Calculated properties

## UFeAs (C2/m)
r²SCAN results
resistivity times mean free path along worst axis: 665 ×10⁻¹⁶ Ω m²